FeMnSe2 (space group P-4m2, tetragonal); PBEsol+DMFT; computed E_gap: 0.0 eV
CuAu-ordered InCuS2, uniaxially strained by +0.5% along [110]; r2SCAN; computed E_gap: 0.3 eV [expt.: unstrained InCuS2 (tetragonal, I-42d): band gap 1.5 eV (direct)]
KTlAu2I4 (space group I222); HSE06; computed E_gap: 3.5 eV
SnHgAu2SSe3 (space group Cm, monoclinic), fixed Ag2HgSnSSe3 cell; optB88-vdW; computed E_gap: 0.0 eV
ZnAg2SiSSe3 (space group Cm, monoclinic), biaxial ε∥ = +1.2%, (001) plane; HSE06; computed E_gap: 1.9 eV
Cr4LaSe8 (space group R-3m, rhombohedral), FM ordering; HSE06; computed E_gap: 0.0 eV
Fe4ZrHf (space group P-3m1, trigonal); HSE06; computed E_gap: 0.0 eV
Ni3CoPtFe5 (space group P4mm, tetragonal), biaxial ε∥ = +1.6%, (001) plane; PBEsol; computed E_gap: 0.0 eV